DFT results

crystal, space group, case, theory, remark, result
SiH3N(CH3)2* → N(CH3)2* + SiH3* on Si-terminated IrSi(011) (lattice parameters b < a < c), -, -, harmonic transition-state theory on r²SCAN+rVV10//rev-vdW-DF2, "the same calculation in rev-vdW-DF2 missed its lab check on barriers; it probably has a faster way to split; only an estimate, as no saddle converged", log10 of the backward rate constant in site⁻¹ s⁻¹ at 300 °C and unit coverages 1.9; log10 of the reactive sticking coefficient at 300 °C 0.0
a-InGaZnO4 obtained at a quenching rate of 270 K ps⁻¹, -, O atom (of those within 4 Å) whose 1s level changes most at an O vacancy holding one H (charge +1), r²SCAN ΔSCF, not checked against measurements; a learned potential made the glass; some sites include a lasting rearrangement of the glass, 1σ of the O 1s CLS (N = 24 sites) 0.41 eV
amorphous In-Ga-Zn oxide (In:Ga:Zn = 2:1:3), -, "In atom (bonded to 5 O; to 6 O without the defect; 2.51 Å from the defect) at interstitial H (charge -1; as a hydroxyl; nearest metals In at 2.5 Å, Zn at 2.7 Å, In at 2.8 Å, In at 2.8 Å and In at 3.1 Å)", LAK on r²SCAN geometries, "such values missed their lab check, which had only other elements; a learned potential made the glass; it may ionize in a larger cell; metals trap two of the electrons, and in HSE06 such forms are almost never as stable as charge +1; includes a lasting rearrangement of the glass", nuclear quadrupole interaction constant C_Q(¹¹⁵In) 356 MHz
"Zn/Ti co-doped zinc-blende AlN (4.17% Zn and 4.17% Ti, as fractions of cation sites)", -, "0 GPa, Al44Zn2Ti2N48 quasirandom supercell, single configuration", r²SCAN+rVV10, the same calculation in HSE06 missed its lab check, theoretical bandgap energy (counting any defect levels) 2.30 eV
acetone adsorbed on bare Ir(111), -, "non-dissociative adsorption, θ = 0.98 nm⁻²", r²SCAN+rVV10, -, "substrate deformation energy E_def,sub 0.07 eV; E_def(adsorbate) 0.10 eV; interaction energy (E_int) of the distorted fragments, adsorbate and surface -1.09 eV; nonlocal dispersion contribution to the adsorption energy -0.37 eV"
AlN, -, "N–H complex (N_i–H_i), charge +1, spin 1/2, about C1 symmetry, nucleus: N with 1 H at 1.03 Å, 1 N at 1.34 Å and 2 Al at 1.90 to 1.93 Å, part of the defect, 1.34 Å from the atom with the most spin", HSE06, -, ¹⁴N isotropic hyperfine coupling constant 2.58 MHz; b(¹⁴N) in A∥ = a + 2b 11.6 MHz; ¹⁴N nuclear quadrupole coupling constant 3.44 MHz; EFG asymmetry parameter η 0.04; Voronoi spin population of the atom 0.171 electrons; l = 0 projected spin population in the atom's PAW sphere 0.003 electrons
Nb, Im-3m, "Mn on Nb's site at the 1/2⟨111⟩ edge dislocation, Burgers vector 1/2⟨111⟩, line along ⟨112⟩, glide plane (110), one defect per 8.0 Å of line", PBEsol, -, shortest interatomic distance to Mn at the core 2.38 angstrom; Löwdin charge on Mn at the dislocation core 0.33 e; lowest-energy site to core center distance 2.1 angstrom; ΔV/V (Voronoi) of its most favorable site in the clean core -3.1 %
amorphous oxide with a metal composition of In:Ga:Zn = 10:1:1, -, "O atom (neighbours In at 2.16 Å (which has 6 O), In at 2.19 Å (5 O), In at 2.21 Å (5 O), In at 2.41 Å (6 O); 1.77 Å from the defect) at an O vacancy (charge +2; the missing O was bonded to 3 In; nearest metals In at 1.7 Å, In at 2.3 Å, In at 2.4 Å, In at 3.1 Å and In at 3.3 Å)", r²SCAN ΔSCF, "not checked against measurements; a learned potential made the glass; includes a lasting rearrangement of the glass; without the cell's charged background, about 0.2 eV higher per unit of positive charge", oxygen 1s core-level binding energy minus its mean value in the film without defects 0.26 eV